{"formula": "copper zinc telluride (CuZnTe2)", "sg": "#160", "xc": "optB86b-vdW", "magnetic moment per atom [μB/atom]": 0.00}